At the PBEsol level, a neutral P vacancy (site 3 of 5) in Ga6P5As in P3m1 (36-atom cell) shows a mean outward shift of the defect site's first shell of neighbours of -0.236 Å and a largest shift of a host atom of 0.322 Å.